Calculated properties

[r2SCAN] F dopant at the O site of amorphous Ga-Zn-O with cation ratio Ga:Zn = 1:1, charge -1, as a fluoride ion, with two electrons trapped near it, with F bonded to Ga at 1.93 Å, Zn at 2.35 Å, Zn at 2.36 Å (remark: a learned potential made the glass): highest harmonic wavenumber of the defect's atoms, with the host held = 383 cm-1, Bader charge of that F = -0.81 e
[LC-ωPBE-D3(BJ)/SMD//B3LYP-D4] the aqueous cleavage of the Ge-O bond of Ge(GeH3)3-OGeH3 (a cluster model of germanium's native oxide) by acid hydrolysis with H3O⁺, 3 further explicit waters, etchant at 1 mol/L, associative path (remark: this method missed its lab check; rough, as its top isn't a saddle): Gibbs energy barrier at 25 °C (largest rise from the reactants or any minimum reached first) = 33.1 kJ/mol, log10 of the Eyring rate per bond in s⁻¹ (25 °C, 1 mol/L of etchant) = 7.0
[r2SCAN+rVV10] wurtzite Al₀.₇₅Sc₀.₂₅N co-doped with Zn (2.08% of cation sites) and Zr (2.08% of cation sites), zero stress, single Al₃₄Sc₁₂ZrZnN₄₈ SQS, homogeneous polarization switching via the nonpolar h-BN-like phase (remark: not checked against measurements): switching barrier = 115.2 meV per formula unit, energy of the reversed state relative to the start, with the dopants left in place = 6.7 meV per formula unit, spontaneous polarization (half the charge switched along c) = 115.4 μC/cm²
[r2SCAN+rVV10] amorphous SiO2 of low density, reaction Si-O + HCl → Si-Cl + H-O of one molecule with one Si-O bond, at one 1.62 Å bond picked as typical, with the attacked Si bonded to 4 O, and the leaving O to 2 Si at an angle of 129° to the bond, at the transition state (remark: the glass is a bond-switching model): imaginary wavenumber with the rest of the glass held still = 151 cm-1, distance from the attacked Si to the leaving O = 1.83 Å, distance from the attacked Si to the molecule's Cl = 2.47 Å, distance from the molecule's Cl to the transferred H = 2.09 Å, distance from the leaving O to the transferred H = 1.01 Å
[PBEsol] La,P-codoped polar orthorhombic HfO₂ (Pca2₁) with 3.12% La and 3.12% P on the cation sites, fully relaxed, single Hf₃₀LaPO₆₄ SQS (remark: not checked against measurements): calculated band gap (counting any defect levels) = 4.09 eV
[HSE06] one F atom replacing one O atom in amorphous In-Ga-Zn oxide (In:Ga:Zn atomic ratio 1:2:1), local environment of the original O: Ga–O 1.95 and 1.98 Å, Zn–O 2.03 Å, In–O 2.16 Å (remark: a learned potential made the glass; not checked against measurements; one site in one model; one of its charges may have a lower form; the ion has left its site, so it's more like an interstitial near a neutral vacancy): transition level below conduction band (+1/-1) = -0.82 eV
[CCSD(T)//ωB97X-D3(BJ)] the gas-phase dissociative ionization e⁻ + La(NH2)(OEt)2 → La(NH2)(OEt) + OEt⁺ (rearranged) + 2 e⁻ (remark: not checked against measurements): thermochemical threshold energy at 0 K = 11.04 eV
[rev-vdW-DF2] reaction AlH(N(CH3)2)* → AlH* + N(CH3)2* on Al-terminated D023-ZrAl3(110): Al-N distance in the transition state (breaking bond) = 3.05 Å, magnitude of the transition state's imaginary frequency (rigid slab) = 130 cm-1, net Bader charge on the adsorbate in the transition state = -0.87 e, zero-point correction to the forward barrier = -0.05 eV
[HISS] β-Si₃N₄, C-vacancy pair (C_Si–v_N), nitrogen site having 3 silicon neighbours, mean distance 1.73 Å, excess of spin-up over spin-down worth 0 μB at charge +1 and 1 μB at charge 0 (remark: such values missed their lab check): vertical emission energy if radiative (electron capture at charge +1) = 2.14 eV, vertical photoionization energy (electron release from charge 0) = 4.36 eV, vertical emission energy if radiative (hole capture at charge 0) = 2.26 eV, vertical photoionization energy (hole release from charge +1) = 4.48 eV
[LAK on r2SCAN geometries] InAlP2 (P-4m2) with Ge on 3.12% of the In sites (3.4×10²⁰ cm⁻³), ordered alloy, periodic array of neutral dopants, at the undoped r2SCAN lattice, no spin-orbit coupling (remark: not checked against measurements): calculated mean energy of the majority-spin Ge s level in the gap (above the valence band edge) = 1.83 eV, calculated bottom of the majority-spin Ge s level in the gap (above the valence band edge) = 1.58 eV, calculated top of the majority-spin Ge s level in the gap (above the valence band edge) = 1.92 eV, filling of the majority-spin Ge s level in the gap = 98 %, share on Ge of the majority-spin Ge s level in the gap = 28 %
[PBEsol ΔSCF on HSE06 geometries] HfO₂/GaN(0001) stack, O atom (bonded to 1 N at 1.48 Å and 2 Hf at 2.35 to 2.40 Å; 1.5 Å from the defect's centre; 0.4 Å into the amorphous HfO2 from the interface at the N face (000-1) of GaN) at an N dangling bond (backed by three Ga) (charge +1; 0.9 Å into the GaN from the interface at the N face (000-1) of GaN) in a stack (remark: atoms' shifts narrowly missed their lab check; one small model of the interface; the defect has rebonded away from its first site): core-level O 1s binding-energy shift (relative to the mean line inside the amorphous HfO2 without the defect) = 1.25 eV, initial-state part of the O 1s shift (relative to the mean line inside the amorphous HfO2 without the defect) = 1.39 eV, final-state (screening) part of the O 1s shift (relative to the mean line inside the amorphous HfO2 without the defect) = -0.14 eV
[r2SCAN+rVV10] wurtzite Al0.75Sc0.25N with C on 2.08% of the anion sites and O on 2.08% of the anion sites, stress-free, one quasi-random Al36Sc12CN46O cell, uniform polarization reversal through the layered hexagonal structure: mean travel of the anions relative to the cations = 1.055 Å, effective charge of an anion over its travel = -3.00 e
[r2SCAN+rVV10] layered hexagonal (held flat) AlN with Mg on 12.5% of the cation sites and Hf on 12.5% of the cation sites, with the dopants filling adjacent basal planes in turn, no external stress, supercell composition Al₃₆Mg₆Hf₆N₄₈: volume per cation site = 21.12 Å³, c/a ratio = 1.229
[r2SCAN+rVV10] pristine GaSb(110) surface, etch step (*Sb)2(*SbF)GaF → the surface without it + GaF(g) (GaF leaving; once the site has reacted with 1 F2), 1.58 nm^2 surface supercell (remark: not checked against measurements): reaction energy (to the separated products) = 1.88 eV, desorption energy of the gaseous product = 0.99 eV
[PBEsol on HSE06 geometries] quartz-type GeO₂, Al-Hf pair (Al_Ge–Hf_Ge), charge 0, spin 1/2, about C1 symmetry, nucleus: Ge with 4 O at 1.73 to 1.75 Å, 3.62 Å from the atom with the most spin (remark: HSE06, which gave the structure, may spread the hole too far; the isotropic part lacks core polarization): isotropic ⁷³Ge hyperfine coupling a = 7.90 MHz, axial ⁷³Ge hyperfine coupling b (A∥ = a + 2b) = -0.07 MHz
[HSE06] near-interfacial H_i defect in an a-La₂O₃/a-SiO₂ stack, in amorphous La₂O₃, 3.1 Å away from interface 1, relaxed coordination 1 × La + 1 × O in charge state +1 and 3 × La in charge state -1 (remark: one site in one model; a metastable level; the H stays a proton, with its electrons on the stack's own atoms; this method missed its lab check; includes rebonding): vertical level above valence band of amorphous La2O3 (charge 0 to +1) = 2.90 eV, relaxation energy after the vertical transition (charge 0 to +1) = 1.15 eV, mass-weighted displacement ΔQ between the charge states (+1/0) = 4.6 amu^½ Å